{"formula": "CaRhB", "sg": "P4/nmm, No. 129", "xc": "r2SCAN+rVV10", "formation energy [eV/atom]": -0.51}